DFT results

With r2SCAN with HSE06 band edges, we obtain for a scandium vacancy defect in ScKO2 (R-3m) an emission bandwidth at 300 K for electron capture by a center of charge -2 of 0.65 eV. With HSE06, we obtain for a zirconium dopant on a hafnium site complexed with an aluminum dopant on a hafnium site in HfO2 (hafnium(IV) oxide) (Pca21) (remark: shallow levels aren't counted) a min. stable charge state of -1 e. Calculations on a cadmium vacancy defect in ordered Cd0.2Zn0.8S (P3m1) (site 1a at 0 0 0.21, in the growth that favours it most) with r2SCAN with HSE06 band edges (remark: further charges may be stable) yield a formation energy ΔEf with the Fermi level at the center of the bandgap of 0.64 eV. With r2SCAN with HSE06 band edges, we obtain for Ru on Ti's site in Pb2ZrTiO6 (R3m) an unpaired-electron count n_unp at a net charge of -2 of 0.00. Calculations on interstitial hydrogen in VCu3Te3S (R3m) with r2SCAN with HSE06 band edges yield an unpaired-electron count n_unp at a net charge of +1 of 0.00, an unpaired-electron count n_unp at a net charge of 0 of 1 and an unpaired-electron count n_unp at a net charge of -1 of 0.00. Calculations on a chromium dopant on a silicon site in orthorhombic silicon(IV) selenide (Ibam) with HSE06 yield an emission bandwidth at 300 K for electron capture by a center of charge 0 of 0.34 eV. Calculations on a tin dopant on an indium site in ordered In0.75Al0.25P (P-43m) with DD-RSH-CAM yield a (+/0) defect level above the top of the valence band of 2.06 eV and a (+/0) defect level below the bottom of the conduction band of 0.02 eV. Calculations on the (001) surface plane of Cr3B4 (Immm) (outermost layer Cr, subsurface B) with r2SCAN yield a WF of 4.29 eV. When Cr3B4 (Immm) is measured, the work function is 3.1 eV (thermionic emission). Calculations on the (171) surface plane of Sn5La2 (Cmmm) (outermost layer Sn5La2, subsurface Sn5La2) with r2SCAN yield a specific surface energy of 0.62 J/m2. Calculations on a lead-on-selenium antisite in rock-salt lead monoselenide with r2SCAN+rVV10 with HSE06 band edges yield a no-phonon line energy for electron trapping by the defect in charge state +1 of 0.39 eV, a relaxation energy for electron capture in charge state +1 of 0.25 eV, an avg. phonon energy (e⁻ capture at q = +1) of 13 meV, a lower bound on the Huang–Rhys factor S for electron capture in charge state +1 of 18.8 and a configuration-coordinate crossing-point barrier for electron capture by the +1 charge state of 0.02 eV. Calculations on a fluorine vacancy defect in MoRb2O2F4 (Ama2) (site 8c at 0.07 0.38 0.74) with r2SCAN with HSE06 band edges yield an unpaired-electron count n_unp at a net charge of +1 of 0.00 and an unpaired-electron count n_unp at a net charge of 0 of 1. Calculations on the (1-10) surface plane of CuP15 (P-1) (outermost layer P, subsurface P, P, 2 P, P and P, from the bulk band edges) with r2SCAN+rVV10 yield an ionization potential (IP) of 5.56 eV.